At the HSE level, a neutral Se-on-S antisite defect (site 1 of 2) in Zn7S4Se3 (R3) (supercell size: 28 atoms) shows an average outward relaxation of the first-neighbor shell around the defect of 0.086 angstrom and a maximum host-atom displacement of 0.088 angstrom.
At the HSE level, a neutral Na vacancy defect (5-fold site) in In2Na2SiS6 (Cc) (supercell size: 44 atoms) shows an average outward relaxation of the first-neighbor shell around the defect of 0.038 angstrom and a maximum host-atom displacement of 1.644 angstrom.
According to r²SCAN, a neutral Ta vacancy defect in ZnPd9Ta2 (P4/mmm) (supercell size: 24 atoms) has an average outward relaxation of the first-neighbor shell around the defect of -0.001 angstrom and a maximum host-atom displacement of 0.150 angstrom.
At the r²SCAN level, a neutral Sc vacancy defect (10-fold site) in InIr2Sc4 (R-3m) (supercell size: 49 atoms) shows an average outward relaxation of the first-neighbor shell around the defect of -0.279 angstrom and a maximum host-atom displacement of 0.659 angstrom.